{"compound": "Ti2ZnSn", "space_group": "P4/mmm", "method": "RPA@r2SCAN", "formation energy [eV per atom]": -0.33}
{"compound": "BaSr3Zn4In4", "space_group": "Pm", "method": "PET-OMAD-S (machine-learned potential)", "formation energy [eV per atom]": -0.37}